Calculated properties

When lithium metatitanate [Cmc2₁] (temperature: 300) is calculated with r²SCAN, the r2SCAN Boltzmann-transport lattice thermal conductivity κl along the best-conducting direction at 300 K is 15.99 W/mK, the lowest principal lattice thermal conductivity at 300 K from the phonon Boltzmann equation with r2SCAN force constants is 9.60 W/mK, the κph anisotropy ratio (max/min, 300 K, r2SCAN-BTE) is 1.67, the isotope-pure κph at T = 300 K, averaged over directions (BTE, r2SCAN) is 12.39 W/mK, the average phonon broadening relative to mode frequency at 300 K from the BTE with the r2SCAN functional is 1.5 % and the fraction of the phonon thermal conductivity carried by interband tunneling at 300 K (r2SCAN BTE) is 3 %.